Computed values

## Zr2Ir2Cu (space group C2/c), on the lattice of Zr2Co2Cu
BLYP results
density of states within about 0.2 eV of the Fermi energy: 0.763 states/eV per atom

## Cu$_3$AgTiTe$_4$ (space group I222), biaxial ε$_∥$ = -0.8%, (001) plane
DFT (r2SCAN) results
strain energy E$_s$: 0.815 meV per atom
mean in-plane stress (negative in compression): -0.585 GPa

## Ti$_2$RuNiBi$_2$ (space group I$\bar{4}$2d), biaxial ε$_∥$ = +1.6%, (001) plane
DFT (r2SCAN) results
CBM effective mass: 0.95 m₀

## Li2HgGeS3Se (space group P1), P1 order with 67% unlike pairs
AM05 results
remark: doubtful: it includes the strain energy of another functional's geometry
configurational energy (Cm ordering taken as zero): 1.681 meV per atom